DFT results

Q: What does DFT-r2SCAN give for tetragonal FeCoIr6 (P4/mmm)?
A: The largest local spin moment inside an integration sphere is 3.24 μB.

Task: estimate the DFT-r2SCAN result for Mg2AgAu2 (C2/m).
Answer: ε″ (interband, 3 eV) 7.1 and ε″ (interband, 5 eV) 3.4